{"compound": "polar HfO2 (Pca2_1, No. 29) with 12.5% Y occupancy of the cation positions, the dopants grouped on adjoining sites and 3.12% of the O positions left empty to compensate", "system": "σ = 0, Hf28Y4O62 simulation cell, monodomain, direction 1 = longest axis, direction 3 = +P defined from the fluorite structure", "method": "r2SCAN+rVV10", "remark": "not checked against measurements", "piezoelectric constant d31 [pm/V]": 2.6, "piezoelectric constant d32 [pm/V]": -4.0, "piezoelectric constant d15 [pm/V]": 4.3, "piezoelectric constant d24 [pm/V]": 10.7}
{"compound": "wurtzite-type Al0.75Sc0.25N substituted with beryllium on 12.5% of the cation sites and compensating nitrogen vacancies on 4.17% of the nitrogen sites", "system": "zero stress, single Al30Sc12Be6N46 SQS, monodomain state", "method": "LDA", "remark": "the same calculation in r2SCAN+rVV10 missed its lab check", "piezoelectric constant d31 [pm/V]": -9.6, "piezoelectric constant d15 [pm/V]": -2.0}
{"compound": "polar orthorhombic ZrO2 (space group 29) with cation-site Gd at 18.8% and compensating O vacancies on 4.69% of the O sublattice", "system": "fully relaxed (zero stress), one Zr26Gd6O61 SQS realization, single ferroelectric domain, Voigt axes 1 ∥ long lattice vector and 3 ∥ P counted from fluorite", "method": "LDA", "remark": "not checked against measurements; the polar phase is strongly distorted; a more distorted form of the stress-free polar phase is lower; linear only in small strains", "piezoelectric constant d31 [pm/V]": 12.4, "piezoelectric constant d32 [pm/V]": -2.5, "piezoelectric constant d15 [pm/V]": 5.8, "piezoelectric constant d24 [pm/V]": 15.7}
{"compound": "polar orthorhombic Hf0.5Zr0.5O2 (space group 29) with cation-site Y at 18.8% and compensating O vacancies on 4.69% of the O sublattice", "system": "fully relaxed (zero stress), one Hf13Zr13Y6O61 SQS realization, single ferroelectric domain, Voigt axes 1 ∥ long lattice vector and 3 ∥ P counted from fluorite", "method": "GGA-PBEsol", "remark": "not checked against measurements; the polar phase is strongly distorted; a more distorted form of the stress-free polar phase is lower", "piezoelectric constant d31 [pm/V]": 1.7, "piezoelectric constant d32 [pm/V]": -2.0, "piezoelectric constant d15 [pm/V]": 1.8, "piezoelectric constant d24 [pm/V]": 11.3}
{"compound": "beryllium- and zirconium-codoped wurtzite AlN, with 12.5% and 12.5% of cation sites occupied, respectively", "system": "zero stress, single Al36Be6Zr6N48 SQS, monodomain state", "method": "r²SCAN", "remark": "the same calculation in r2SCAN+rVV10 missed its lab check; linear only in small strains", "piezoelectric constant d31 [pm/V]": -3.6, "piezoelectric constant d15 [pm/V]": -1.8}
{"compound": "polar orthorhombic (Pca21) Hf0.5Zr0.5O2 with Si on 9.38% of the cation sites", "system": "stress-free, one quasi-random Zr15Hf14Si3O64 cell, single domain, axis 1 the long one and 3 along the polarization as counted from fluorite", "method": "r2SCAN+rVV10", "remark": "not checked against measurements; uncertain, as one strain is very soft", "piezoelectric constant d31 [pm/V]": -5.8, "piezoelectric constant d32 [pm/V]": -3.0, "piezoelectric constant d15 [pm/V]": -9.8, "piezoelectric constant d24 [pm/V]": 17.9}
{"compound": "zinc- and titanium-codoped wurtzite Al0.67Sc0.33N, with 8.33% and 8.33% of cation sites occupied, respectively", "system": "zero stress, single Al24Sc16Ti4Zn4N48 SQS, monodomain state", "method": "LDA", "remark": "the same calculation in r2SCAN+rVV10 missed its lab check; uncertain, as one strain is very soft", "piezoelectric constant d31 [pm/V]": -55.6, "piezoelectric constant d15 [pm/V]": -1.9}
{"compound": "wurtzite GaN with Li on 12.5% of the cation sites and Ti on 25% of the cation sites", "system": "stress-free, one quasi-random Ga30Ti12Li6N48 cell, single domain", "method": "GGA-PBEsol", "remark": "the same calculation in r2SCAN+rVV10 missed its lab check", "piezoelectric constant d31 [pm/V]": -3.5, "piezoelectric constant d15 [pm/V]": -2.1}
{"compound": "polar orthorhombic ZrO2 (space group 29) with cation-site Tm at 18.8% and compensating O vacancies on 4.69% of the O sublattice", "system": "fully relaxed (zero stress), one Zr26Tm6O61 SQS realization, single ferroelectric domain, Voigt axes 1 ∥ long lattice vector and 3 ∥ P counted from fluorite", "method": "LDA", "remark": "not checked against measurements; the polar phase is strongly distorted", "piezoelectric constant d31 [pm/V]": 4.8, "piezoelectric constant d32 [pm/V]": -2.3, "piezoelectric constant d15 [pm/V]": 5.3, "piezoelectric constant d24 [pm/V]": 9.2}
{"compound": "polar orthorhombic (Pca21) ZrO2 with Ti on 25% of the cation sites", "system": "stress-free, one quasi-random Zr24Ti8O64 cell, single domain, axis 1 the long one and 3 along the polarization as counted from fluorite", "method": "LDA", "remark": "not checked against measurements; uncertain, as one strain is very soft", "piezoelectric constant d31 [pm/V]": -6.2, "piezoelectric constant d32 [pm/V]": -3.6, "piezoelectric constant d15 [pm/V]": -7.5, "piezoelectric constant d24 [pm/V]": 13.3}
{"compound": "polar orthorhombic ZrO2 (space group 29) with cation-site Sb at 12.5% and compensating O vacancies on 3.12% of the O sublattice", "system": "fully relaxed (zero stress), one Zr28Sb4O62 SQS realization, single ferroelectric domain, Voigt axes 1 ∥ long lattice vector and 3 ∥ P counted from fluorite", "method": "HSE", "remark": "not checked against measurements; uncertain, as one strain is very soft", "piezoelectric constant d31 [pm/V]": -0.2, "piezoelectric constant d32 [pm/V]": -9.7, "piezoelectric constant d15 [pm/V]": -9.6, "piezoelectric constant d24 [pm/V]": 2.9}
{"compound": "ZrO2 (polar orthorhombic, Pca2_1) co-doped with Ga on 6.25% and Sc on 6.25% of cation sites, with charge-compensating vacancies on 3.12% of the O sublattice", "system": "fully relaxed (zero stress), one Zr28Ga2Sc2O62 SQS realization, single ferroelectric domain, Voigt axes 1 ∥ long lattice vector and 3 ∥ P counted from fluorite", "method": "r²SCAN", "remark": "not checked against measurements; the polar phase is strongly distorted; uncertain, as one strain is very soft", "piezoelectric constant d31 [pm/V]": 9.3, "piezoelectric constant d32 [pm/V]": -8.1, "piezoelectric constant d15 [pm/V]": -2.6, "piezoelectric constant d24 [pm/V]": 24.3}
{"compound": "Hf0.5Zr0.5O2 with molybdenum on 12.5% of its cation sites and charge-compensating vacancies on 6.25% of its cation sites, in the polar orthorhombic Pca2_1 phase", "system": "fully relaxed (zero stress), one Zr14Hf12Mo4O64 SQS realization, single ferroelectric domain, Voigt axes 1 ∥ long lattice vector and 3 ∥ P counted from fluorite", "method": "GGA-PBEsol", "remark": "not checked against measurements; uncertain, as one strain is very soft", "piezoelectric constant d31 [pm/V]": -8.6, "piezoelectric constant d32 [pm/V]": -0.2, "piezoelectric constant d15 [pm/V]": -7.4, "piezoelectric constant d24 [pm/V]": 7.9}
{"compound": "polar orthorhombic (Pca21) Hf0.5Zr0.5O2 with La on 18.8% of the cation sites and compensating vacancies on 4.69% of the O sites", "system": "stress-free, one quasi-random Hf13Zr13La6O61 cell, single domain, axis 1 the long one and 3 along the polarization as counted from fluorite", "method": "r2SCAN+rVV10", "remark": "not checked against measurements; the polar phase is strongly distorted", "piezoelectric constant d31 [pm/V]": -3.5, "piezoelectric constant d32 [pm/V]": 0.3, "piezoelectric constant d15 [pm/V]": 5.9, "piezoelectric constant d24 [pm/V]": 10.2}
{"compound": "Sc-substituted wurtzite AlN (50% of all cation sites) with substitution limited to every second c-plane cation layer", "system": "Al24Sc24N48 supercell, zero stress, monodomain", "method": "GGA-PBEsol", "piezoelectric constant d31 [pm/V]": -12.4, "piezoelectric constant d15 [pm/V]": -4.0}
{"compound": "polar orthorhombic (Pca21) ZrO2 with Y on 6.25% of the cation sites, Ge on 3.12% of the cation sites and compensating vacancies on 1.56% of the O sites", "system": "stress-free, one quasi-random Zr29Y2GeO63 cell, single domain, axis 1 the long one and 3 along the polarization as counted from fluorite", "method": "GGA-PBEsol", "remark": "not checked against measurements", "piezoelectric constant d31 [pm/V]": -1.1, "piezoelectric constant d32 [pm/V]": -3.2, "piezoelectric constant d15 [pm/V]": 0.2, "piezoelectric constant d24 [pm/V]": 13.4}
{"compound": "polar orthorhombic Hf0.5Zr0.5O2 (space group 29) with cation-site Lu at 12.5% and compensating O vacancies on 3.12% of the O sublattice", "system": "fully relaxed (zero stress), one Hf14Zr14Lu4O62 SQS realization, single ferroelectric domain, Voigt axes 1 ∥ long lattice vector and 3 ∥ P counted from fluorite", "method": "HSE", "remark": "not checked against measurements", "piezoelectric constant d31 [pm/V]": 1.5, "piezoelectric constant d32 [pm/V]": -2.9, "piezoelectric constant d15 [pm/V]": 3.1, "piezoelectric constant d24 [pm/V]": 8.9}
{"compound": "polar orthorhombic ZrO2 with Ti substituting for 18.8% of the cations", "system": "fully relaxed (zero stress), one Zr26Ti6O64 SQS realization, single ferroelectric domain, Voigt axes 1 ∥ long lattice vector and 3 ∥ P counted from fluorite", "method": "LDA", "remark": "not checked against measurements; uncertain, as one strain is very soft", "piezoelectric constant d31 [pm/V]": -6.1, "piezoelectric constant d32 [pm/V]": -3.6, "piezoelectric constant d15 [pm/V]": -8.5, "piezoelectric constant d24 [pm/V]": 11.1}
{"compound": "polar orthorhombic (Pca21) Hf0.5Zr0.5O2 with C on 12.5% of the cation sites", "system": "stress-free, one quasi-random Hf14Zr14C4O64 cell, single domain, axis 1 the long one and 3 along the polarization as counted from fluorite", "method": "GGA-PBEsol", "remark": "not checked against measurements; uncertain, as one strain is very soft", "piezoelectric constant d31 [pm/V]": 19.1, "piezoelectric constant d32 [pm/V]": -10.8, "piezoelectric constant d15 [pm/V]": -1.0, "piezoelectric constant d24 [pm/V]": 40.7}